According to HSE06 (partly with r2SCAN force constants) + T-matrix, an Y dopant on a Si site (Y_Si) in 3C-SiC (neutral charge state with 1 unpaired electron) (remark: not checked against measurements; leaves out scattering by the defect's spin or reorientation; from a small supercell, whose images affect the defect strongly) has a lowest phonon resonance frequency (sharp or broad resonance) in the scattering phase shifts of 3.5 THz.
According to HSE06 (partly with r2SCAN force constants) + T-matrix, a Li dopant on an Al site (Li_Al) in α-Al2O3 (charge state -2) (remark: not checked against measurements; the defect's scattering is probably a little low; a charged defect's resonance can depend on the cell's size) has a lowest phonon resonance frequency (sharp or broad resonance) in the scattering phase shifts of 8.8 THz.
According to PBEsol (partly with r2SCAN force constants) + T-matrix, an interstitial Al atom (Al_i) in c-In2O3 (charge state +3) (remark: not checked against measurements; the defect's scattering is probably a little low; a charged defect's resonance can depend on the cell's size) has a lowest phonon resonance frequency (sharp or broad resonance) in the scattering phase shifts of 1.8 THz.
According to PBEsol (partly with r2SCAN force constants) + T-matrix, interstitial Ti in zinc-blende BP (F-43m) (charge +1, 3 unpaired electrons) (remark: not checked against measurements; leaves out scattering by the defect's spin or reorientation) has a lowest phonon resonance frequency (sharp or broad resonance) in the scattering phase shifts of 8.4 THz.
At the HSE06 (partly with r2SCAN force constants) + T-matrix level, a Pb dopant on a Si site (Pb_Si) in β-Si3N4 (uncharged) (remark: not checked against measurements; this method makes the pure crystal's conductivity far too high) shows a lowest phonon resonance frequency (sharp or broad resonance) in the scattering phase shifts of 2.6 THz.
According to r2SCAN + T-matrix, a Na dopant on a Ga site (Na_Ga) in beta-Ga2O3 (C2/m, monoclinic) (octahedral Ga site, neutral charge state) (remark: not checked against measurements; rough, as an atom is too loosely held to be harmonic) has a lowest phonon resonance frequency (sharp or broad resonance) in the scattering phase shifts of 0.87 THz.
At the PBEsol (partly with r2SCAN force constants) + T-matrix level, a vanadium dopant on a Si site in zincblende GeSi (ordered cell, defect charge -1, 2S = 2) (remark: not checked against measurements; leaves out scattering by the defect's spin or reorientation; from a small supercell, whose images affect the defect strongly; the real, disordered material conducts heat much less well) shows a lowest phonon resonance frequency (sharp or broad resonance) in the scattering phase shifts of 2.1 THz.
According to PBEsol (partly with r2SCAN force constants) + T-matrix, I on As's site in zinc-blende GaAs (F-43m) (charge +2) (remark: not checked against measurements; the defect's scattering is probably a little low; a charged defect's resonance can depend on the cell's size) has a lowest phonon resonance frequency (sharp or broad resonance) in the scattering phase shifts of 3.4 THz.
According to PBEsol (partly with r2SCAN force constants) + T-matrix, C on O's site in MgO (Fm-3m) (neutral, 2 unpaired electrons) (remark: not checked against measurements; leaves out scattering by the defect's spin or reorientation; the change in the bonds probably reaches beyond the atoms calculated) has a lowest phonon resonance frequency (sharp or broad resonance) in the scattering phase shifts of 11 THz.
At the HSE06 (partly with r2SCAN force constants) + T-matrix level, Cu on Ga's site in wurtzite GaN (P63mc) (neutral, 2 unpaired electrons) (remark: not checked against measurements; leaves out scattering by the defect's spin or reorientation; rough, as its electronic state depends on the k-points) shows a lowest phonon resonance frequency (sharp or broad resonance) in the scattering phase shifts of 7.5 THz.
At the HSE06 (partly with r2SCAN force constants) + T-matrix level, an interstitial Ti atom (Ti_i) in cubic diamond (C) (uncharged) (remark: not checked against measurements; from a small supercell, whose images affect the defect strongly) shows a lowest phonon resonance frequency (sharp or broad resonance) in the scattering phase shifts of 10 THz.
According to PBEsol (partly with r2SCAN force constants) + T-matrix, Pb on Ga's site in ZnInGaO4 (R3m) (ordered model, charge +1) (remark: not checked against measurements; the defect's scattering is probably a little low; a charged defect's resonance can depend on the cell's size; the real, disordered material conducts heat much less well) has a lowest phonon resonance frequency (sharp or broad resonance) in the scattering phase shifts of 2.3 THz.
According to HSE06 (partly with r2SCAN force constants) + T-matrix, Zn on Zr's site in monoclinic ZrO2 (P21/c) (charge -2) (remark: not checked against measurements; the defect's scattering is probably a little low; a charged defect's resonance can depend on the cell's size; the host's anharmonic force constants fit less well than usual) has a lowest phonon resonance frequency (sharp or broad resonance) in the scattering phase shifts of 2.7 THz.
At the r2SCAN + T-matrix level, a Ta dopant on an In site (Ta_In) in InN (charge state +2) (remark: not checked against measurements; the defect's scattering is probably a little low; a charged defect's resonance can depend on the cell's size) shows a lowest phonon resonance frequency (sharp or broad resonance) in the scattering phase shifts of 5.6 THz.
According to r2SCAN + T-matrix, an Au dopant on an In site (Au_In) in InP (charge state -2) (remark: not checked against measurements; the defect's scattering is probably a little low; a charged defect's resonance can depend on the cell's size) has a lowest phonon resonance frequency (sharp or broad resonance) in the scattering phase shifts of 1.2 THz.
At the HSE06 (partly with r2SCAN force constants) + T-matrix level, a substitutional N impurity (N_Si) in Si (neutral, off-center N, 1 unpaired electron) (remark: not checked against measurements; leaves out scattering by the defect's spin or reorientation; from a small supercell, whose images affect the defect strongly) shows a lowest phonon resonance frequency (sharp or broad resonance) in the scattering phase shifts of 4.3 THz.
According to r2SCAN + T-matrix, a Zn dopant on an Al site (Zn_Al) in AlN (charge state -1) (remark: not checked against measurements; the defect's scattering is probably a little low; a charged defect's resonance can depend on the cell's size) has a lowest phonon resonance frequency (sharp or broad resonance) in the scattering phase shifts of 4.9 THz.